Simulation summary

We ran vdW-DF2 on MoO₈ReV (space group P3m1, trigonal) and found that its formation energy is -2.26 eV/atom.
When LaPd (space group P2₁/m, monoclinic) is calculated with DFT-r2SCAN, the density of states within about 0.4 eV of the Fermi level is 0.747 states/eV per atom, the shear modulus (Hill average) is 18.25 GPa, the Young's modulus (Hill average) is 50.38 GPa, the Poisson's ratio (Hill average) is 0.380, the longitudinal speed of sound in a polycrystal is 3.447 km/s and the transverse speed of sound in a polycrystal is 1.515 km/s.